Calculations on LaTaAs (P4/nmm, #129) (with the lattice vectors of LaZrAs) with HSEsol yield a density of states N(E) averaged over approximately EF ± 0.2 eV of 0.897 states/eV per atom.